DFT results

Formula  Theory  Maximum Ta–C bond distance in the adsorbate [Å]  Largest C-C bond length inside the adsorbate [Å]  Maximum C–O bond distance in the adsorbate [Å]  r(Ta–N) within the adsorbate [Å]
Ta(NH2)Cp(CO)3 adsorbed on N-terminated ε-TaN(10-11)  rev-vdW-DF2  2.43  1.43  1.44  2.41